First-principles data

At the r2SCAN+rVV10 level, the band of the wag of CH2 bonded to C and three Ru (one mode per cell) at the reacting site after the step ZnEt2 → ZnEt* + Et* on pristine Ru(0001) (in-plane cell area of 1.0 nm²) (remark: the product may have lower forms) shows a band composition (share of the assigned motion) of 71 %.

At the r2SCAN level, an O atom (bonded to 1 In and 3 Zn at 1.96 to 2.08 Å) in a-InGaZnO (In:Ga:Zn = 1:2:1) (quenched structure 5, no defects) (remark: such values missed their lab check; a learned potential made the glass) shows a ¹⁷O C_Q of -2.43 MHz and an asymmetry ηQ of the quadrupole coupling tensor of 0.85.

At the HSE06 level, Al on Ge's site next to interstitial H in α-quartz GeO2 in P3121 (charge +1, spin 1/2, about C1 symmetry, nucleus: H with 1 O at 0.99 Å, part of the defect, 3.78 Å from the atom with the most spin) (remark: HSE06, which gave the structure, may spread the hole too far) shows a ¹H A-tensor principal component of least magnitude of -1.33 MHz, a ¹H principal hyperfine coupling constant (intermediate in magnitude) of -1.49 MHz and a ¹H HFC Azz (principal value of largest magnitude) of 2.08 MHz.

At the B3LYP-D4/C-PCM with 12 explicit outer waters level, [Cd(C2H7O7P2)(H2O)4]⁺ in aqueous solution (octahedral, singlet, ligand bound by 1 alcohol OH and 1 phosphoryl O, protonated at coordinated alcohol O and phosphoryl O ×3; ligand, in any protonation state: 1-hydroxyethane-1,1-diphosphonate) shows a ⟨r(Cd–O_phosphoryl)⟩ of 2.274 angstrom, a mean bond length from Cd to the ligand's alcohol OH of 2.417 angstrom, an average cadmium–water bond length of 2.336 angstrom, a total number of HBs donated to the outer solvating waters of 9 and a number of H-bonds accepted by the solute from the outer waters of 5.

At the PBEsol level, the band of the antisymmetric deformation of CH3 bonded to C (mixed with the C-O stretch of O bonded to C and Ir; 9 modes per cell) at the reacting site after the step Si-H* + Ir(acac)3 → Si-Ir(acac)2* + Hacac on Si(100)-(2×1), with one H on each dimer atom (1.2 nm² cell) (remark: not checked against measurements; the product may have lower forms) shows an infrared band strength per cell for out-of-plane polarisation of 30 km/mol.

At the r2SCAN level, a Ga atom (bonded to 4 O; 3.38 Å from the defect) at an O vacancy holding one H (charge +1; as H on metal; the missing O was bonded to 1 In, 1 Ga and 1 Zn; nearest metals Ga at 1.9 Å, Zn at 1.9 Å, In at 2.2 Å, Ga at 3.5 Å and Ga at 3.5 Å) in amorphous phase of InGaZnO4 (3 K/ps quench) (remark: such values missed their lab check; a learned potential made the glass) shows a ⁷¹Ga quadrupolar coupling constant C_Q of 18.4 MHz and an asymmetry ηQ of the quadrupole coupling tensor of 0.47.

According to HISS, C_O in ZnO (spin magnetic moments of 3 and 2 μB in charge states +1 and 0, respectively) (remark: one charge is never the lowest (negative U); the carrier changes its orbital on the way; from an extrapolated curve; such barriers missed their lab check, and real ones can be far lower) has a height of the crossing point above the initial-state minimum in the configuration coordinate diagram, electron capture at q = +1 of 0.07 eV.

According to HSE06 ΔSCF on r2SCAN geometries, V_O–Mg_Cu in cuprite (Cu2O) (charge -1, atom: Cu with 1 O at 1.94 Å and 3 Cu at 2.41 to 2.48 Å, bonded to the defect's own Cu) (remark: such values missed their lab check, which had only other elements) has a ΔBE(Cu 2p) vs. defect-free bulk of -0.70 eV.